Computed values

Ba1 F10 Zr2(11-2) (space group C2/c), terminated by F (out of 3 F) over 2 F, 2 F (out of 3 F) and F; r²SCAN; outward relaxation of surface F atoms relative to the slab center -0.54 Å
Rb2Ga2O(BO3)2 (space group P21/c), (010) surface, ending in O over 2 O; r²SCAN; outward relaxation of surface O atoms relative to the slab center -0.19 Å
ordered Mg0.25Hg0.75Se(100) (space group P-43m), terminated by half a layer of Hg over 2 Se; r²SCAN+rVV10; outward relaxation of surface Hg atoms relative to the slab center -1.33 Å
La3NS3 (space group Pnma), (101) surface, ending in S (out of LaS2) over LaS (out of LaS2) and La; r²SCAN; outward relaxation of surface S atoms relative to the slab center 0.07 Å
Al1 Ge1 Y1(010) (space group Cmcm), terminated by half a layer of Al over Ge; r²SCAN; outward relaxation of surface Al atoms relative to the slab center -0.40 Å
Er(OH)3 (erbium(III) hydroxide) (space group P63/m), (10-11)-oriented surface, terminated by half a layer of H over O, half a layer of H and O; r²SCAN; outward relaxation of surface H atoms relative to the slab center 0.37 Å
Pd (space group Fm-3m), (111) surface, ending in Pd over Pd; r²SCAN; outward relaxation of surface Pd atoms relative to the slab center -0.01 Å
Ba1 Mo2 O16 P4(10-2) (space group P21/c), terminated by O (out of 3 O) over 2 O (out of 3 O) and P; r²SCAN+U; outward relaxation of surface O atoms relative to the slab center -0.09 Å